First-principles data

Calculations on a 4-atom Sn cluster on monolayer 1T-PtSe2 (lowest form found, unreacted with the surface) with rev-vdW-DF2 (remark: the same calculation in r2SCAN+rVV10 missed its lab check) yield a binding energy per atom against isolated adatoms (positive if bound) of 0.82 eV, an energy to detach one atom as an isolated adatom of 1.25 eV and an energy to split into adsorbed clusters of 2 and 2 atoms of 1.64 eV.
With rev-vdW-DF2, we obtain for a cluster of 3 Re atoms on adsorbate-free Ge(100) in the p(2×2) buckled-dimer reconstruction (minimum-energy geometry found, adsorbate–surface reaction allowed) (remark: the same calculation in r2SCAN+rVV10 missed its lab check; an atom lies within the surface; may include a change of the surface itself; the lowest form lies wholly beneath the top layer; it reacts with the surface, and a lower structure may well be missing) a binding energy per atom against isolated adatoms (positive if bound) of 0.31 eV.
Calculations on a 2-atom Zn cluster on bare β-Si3N4(0001) (lowest form found, unreacted with the surface) with r2SCAN+rVV10 (remark: this method missed its lab check; the intact adatom is only metastable; the surface is metastable, as it has a lower form; the flat form isn't level) yield a binding energy per atom against isolated adatoms (positive if bound) of -0.05 eV and an energy to detach one atom as an isolated adatom of -0.11 eV.
With RPBE, we obtain for a 2-atom In cluster on θ-TaN(0001), with a full layer of NH in the places of the next N (lowest form found, unreacted with the surface) (remark: the same calculation in r2SCAN+rVV10 missed its lab check; an idealized termination) a binding energy per atom against isolated adatoms (positive if bound) of -0.13 eV, an energy to detach one atom as an isolated adatom of -0.26 eV and a binding energy per atom against free atoms (positive if bound) of 1.04 eV.
With HSE06+D3(BJ)//r2SCAN+rVV10, we obtain for a 6-atom Bi cluster on CH3-terminated Si(111), with one CH3 per top-layer Si atom (lowest-energy structure found, unreacted with the surface) (remark: the same calculation in r2SCAN+rVV10 missed its lab check) a binding energy per atom against isolated adatoms (positive if bound) of 1.97 eV, a binding energy per atom against free atoms (positive if bound) of 2.21 eV and an energy to split into adsorbed clusters of 4 and 2 atoms of 1.63 eV.
With GGA-PBEsol, we obtain for a 5-atom Bi cluster on monolayer 1T-SnS2 (lowest form found, unreacted with the surface) (remark: the same calculation in r2SCAN+rVV10 missed its lab check; the intact adatom is only metastable) a binding energy per atom against isolated adatoms (positive if bound) of 1.13 eV and an energy to detach one atom as an isolated adatom of 1.33 eV.
Calculations on a 2-atom Au cluster on monolayer MoTe2 (lowest form found, unreacted with the surface) with HSE06+D3(BJ)//r2SCAN+rVV10 (remark: the same calculation in r2SCAN+rVV10 missed its lab check) yield a binding energy per atom against isolated adatoms (positive if bound) of 0.58 eV, an energy to detach one atom as an isolated adatom of 1.16 eV and a binding energy per atom against free atoms (positive if bound) of 1.96 eV.
With GGA-PBEsol, we obtain for a 2-atom Mn cluster on bare MgO(100) (lowest form found, unreacted with the surface) (remark: the same calculation in r2SCAN+rVV10 missed its lab check) a binding energy per atom against isolated adatoms (positive if bound) of 0.40 eV, an energy to detach one atom as an isolated adatom of 0.79 eV and a binding energy per atom against free atoms (positive if bound) of 1.45 eV.